First-principles data

| formula | case | theory | remark | result |
|---|---|---|---|---|
| amorphous Si40O40N18C10H14 cell representing SiOCN with 11 at.% H | one CH4 molecule | rev-vdW-DF2 on r2SCAN+rVV10 geometries | not checked against measurements; the glass is a bond-switching model | median activation energy of permeability for 5 model cells (peak of the lowest-barrier path across the glass, gas-phase reference) 1.41 eV; median migration energy Em of 5 model cells (deepest site to the peak of the lowest-barrier path across the glass) 1.78 eV |
| low-density a-SiO2 | one triplet O2 molecule, bottleneck of the migration path in one cell (ring of 8 Si, 8 O), centred 2.37 Å from the nearest unperturbed host atom, with a shortest contact of 2.59 Å between O and O | r2SCAN+rVV10 | not checked against measurements; the glass is a bond-switching model; the search can miss sites where the gas takes an electron or reacts | activation energy for permeation, from the gas phase to the top of the easiest path through the glass 0.26 eV; activation energy for diffusion, from the most stable site to the top of the easiest path through the glass 0.55 eV; ZPVE contribution to the permeation energy barrier 0.04 eV |
| organosilicate glass (SiCOH) with two methyl groups to three Si (modelled as Si27C18O45H54) | one He atom, at one cell's bottleneck, centred 1.88 Å from the nearest atom of the undisturbed glass, closest contact He to H 2.03 Å | r2SCAN on r2SCAN+rVV10 geometries | not checked against measurements; the glass is a bond-switching model | activation energy for permeation, from the gas phase to the top of the easiest path through the glass 0.21 eV; activation energy for diffusion, from the most stable site to the top of the easiest path through the glass 0.20 eV |
| a-Si4O5N2 | one Kr atom | r2SCAN on r2SCAN+rVV10 geometries | not checked against measurements; a learned potential made the glass | median activation energy of permeability for 5 model cells (peak of the lowest-barrier path across the glass, gas-phase reference) 3.37 eV; median migration energy Em of 5 model cells (deepest site to the peak of the lowest-barrier path across the glass) 3.37 eV |
| amorphous organosilicate dielectric (SiCOH) averaging 0.33 methyl groups per silicon atom (simulated as Si30C10O55H30) | one CO molecule | r2SCAN+rVV10 | not checked against measurements; the glass is a bond-switching model; in some cells the gas only turns or shifts at the saddle, or the top is approximate, as no saddle converged, or a lower path may be missing | median activation energy of permeability for 5 model cells (peak of the lowest-barrier path across the glass, gas-phase reference) 0.37 eV; permeation barrier including zero-point energy, from the gas phase to the top of the easiest path through the glass (median over 5 cells) 0.41 eV |
| amorphous SiO2 with one OH group per six Si atoms (Si36O75H6 model) | one He atom, passing through the bottleneck of one cell (ring of 7 Si and 7 O), centred 1.98 Å from the nearest atom of the undeformed glass, tightest contact He to H at 2.07 Å | PBE0-D3(BJ) on r2SCAN+rVV10 geometries | not checked against measurements; the glass is a bond-switching model | activation energy for permeation, from the gas phase to the top of the easiest path through the glass 0.31 eV; activation energy for diffusion, from the most stable site to the top of the easiest path through the glass 0.36 eV |
| non-crystalline SiC hydrogenated to 42 at.% H (cell formula Si40C44H60) | one CH4 molecule, at one supercell's bottleneck, with a closest H–H contact of 1.73 Å and its centre 1.1 Å from the nearest atom of the empty host | r2SCAN+rVV10 | not checked against measurements; the glass is a bond-switching model | activation energy for permeation, from the gas phase to the top of the easiest path through the glass 2.74 eV; activation energy for diffusion, from the most stable site to the top of the easiest path through the glass 2.35 eV; ZPVE contribution to the permeation energy barrier 0.16 eV |
| Si42C10O64 model of amorphous silicon oxycarbide containing 9 at.% carbon and no hydrogen | one NO molecule, site: one cell's bottleneck, ring: 6 Si, 1 C, 5 O, center to nearest atom of undisturbed glass: 1.6 Å, shortest contact: O–O 2.27 Å | PBE0-D3(BJ) on r2SCAN+rVV10 geometries | not checked against measurements; the glass is a bond-switching model; the search can miss sites where the gas takes an electron or reacts | activation energy for permeation, from the gas phase to the top of the easiest path through the glass 2.23 eV; activation energy for diffusion, from the most stable site to the top of the easiest path through the glass 2.54 eV |
| a-SiCN:H with 39 at.% H (modeled as Si36N22C28H54) | one Ne atom | PBE0-D3(BJ) on r2SCAN+rVV10 geometries | not checked against measurements; the glass is a bond-switching model | median activation energy of permeability for 5 model cells (peak of the lowest-barrier path across the glass, gas-phase reference) 0.16 eV; median migration energy Em of 5 model cells (deepest site to the peak of the lowest-barrier path across the glass) 0.23 eV |
| amorphous SiN:H network in which H makes up 20% of the atoms (Si44N62H26 cell) | one CO molecule, diffusion bottleneck in a single cell, its center 1.47 Å from the closest atom of the guest-free glass, closest contact d(C–H) = 1.99 Å | r2SCAN+rVV10 | not checked against measurements; the glass is a bond-switching model; for the intact gas, which may also react with the glass; what the saddle joins is unconfirmed | activation energy for permeation, from the gas phase to the top of the easiest path through the glass 3.17 eV; activation energy for diffusion, from the most stable site to the top of the easiest path through the glass 2.97 eV; ZPVE contribution to the permeation energy barrier 0.07 eV |
| amorphous Si:H at 10 at.% H concentration (cell composition H12Si108) | one NH3 molecule, at one supercell's bottleneck, with a closest H–H contact of 1.70 Å and its centre 1.72 Å from the nearest atom of the empty host | PBE0-D3(BJ) on r2SCAN+rVV10 geometries | not checked against measurements; a learned potential made the glass; for the intact gas, which may also react with the glass; what the saddle joins is unconfirmed; a lower path may be missing; the top is approximate, as no saddle converged | activation energy for permeation, from the gas phase to the top of the easiest path through the glass 1.33 eV; activation energy for diffusion, from the most stable site to the top of the easiest path through the glass 1.58 eV |
| Si22C22O33H66 model of organosilicate glass (SiCOH) with a methyl-to-silicon ratio of 1 | one Xe atom | r2SCAN+rVV10 | not checked against measurements; the glass is a bond-switching model; in some cells what the saddle joins is unconfirmed, or the barrier is only a lower bound for its path, or one of the path's saddles is unconfirmed, so the barrier may be too low, or a lower path may be missing, or the top is approximate, as no saddle converged | median activation energy of permeability for 5 model cells (peak of the lowest-barrier path across the glass, gas-phase reference) 0.44 eV; permeation barrier including zero-point energy, from the gas phase to the top of the easiest path through the glass (median over 5 cells) 0.45 eV; median migration energy Em of 5 model cells (deepest site to the peak of the lowest-barrier path across the glass) 0.60 eV; ZPE-corrected Ea for diffusion (energy maximum on the lowest-barrier route through the amorphous solid, relative to the deepest site, median of 5 cells) 0.60 eV |
| hydrogenated amorphous carbon (a-C:H) with 36% H (modelled as C96H54) | one He atom, at one cell's bottleneck, centred 1.75 Å from the nearest atom of the undisturbed glass, closest contact He to H 1.84 Å | PBE0-D3(BJ) on r2SCAN+rVV10 geometries | not checked against measurements; the glass is a bond-switching model | activation energy for permeation, from the gas phase to the top of the easiest path through the glass 0.21 eV; activation energy for diffusion, from the most stable site to the top of the easiest path through the glass 0.25 eV |
| organosilicate glass (SiCOH) with CH2 as a quarter of its bridges (modelled as Si32C16O48H32) | one N2 molecule, at one cell's bottleneck, in a ring of 7 Si, 1 C and 6 O atoms, centred 1.53 Å from the nearest atom of the undisturbed glass, closest contact N to H 2.38 Å | r2SCAN on r2SCAN+rVV10 geometries | not checked against measurements; the glass is a bond-switching model; the top is approximate, as no saddle converged | activation energy for permeation, from the gas phase to the top of the easiest path through the glass 1.16 eV; activation energy for diffusion, from the most stable site to the top of the easiest path through the glass 1.23 eV |
| Si32P4O74 model of phosphosilicate glass with one phosphorus atom per eight silicon atoms | one CH4 molecule, diffusion bottleneck in a single cell, its center 2.08 Å from the closest atom of the guest-free glass, closest contact d(H–O) = 2.08 Å | rev-vdW-DF2 on r2SCAN+rVV10 geometries | not checked against measurements; the glass is a bond-switching model | activation energy for permeation, from the gas phase to the top of the easiest path through the glass 1.31 eV; activation energy for diffusion, from the most stable site to the top of the easiest path through the glass 1.63 eV |
| amorphous Si28B24N54C8H10 cell representing SiBCN with 8 at.% H | one CH4 molecule, one cell's permeation bottleneck, inside a 7 Si/2 B/9 N ring, center 1.58 Å from the nearest original glass atom position, tightest contact 1.57 Å from H to H | r2SCAN on r2SCAN+rVV10 geometries | not checked against measurements; the glass is a bond-switching model; for the intact gas, which may also react with the glass | activation energy for permeation, from the gas phase to the top of the easiest path through the glass 1.06 eV; activation energy for diffusion, from the most stable site to the top of the easiest path through the glass 1.16 eV |